Q: What does HISS give for the (001) surface plane of orthorhombic intermetallic Ta<sub>5</sub>WMo<sub>6</sub> (Immm, no. 71) (13.5 Å thick film)?
A: The work function is 4.7 eV.

Task: estimate the DFT (r2SCAN) result for V3Cr5C4O4 (Cm) (remark: doubtful: the cells may be in different spin or electronic states, so their differences needn't come from the stated change).
Answer: total magnetic moment per atom 0.6 μB per atom

Task: estimate the r²SCAN+SOC result for the (11-20) surface plane of hexagonal SrPt<sub>2</sub>Si (strontium platinum silicide) (P6<sub>2</sub>22, no. 180) (4.1 Å thick film).
Answer: theoretical energy band gap 0.0 eV

Task: estimate the hybrid DFT (HSE06) result for the (110) surface plane of tetragonal intermetallic Y<sub>2</sub>PtIn (P4/mmm, no. 123) (5.0 Å thick film).
Answer: work function 3.2 eV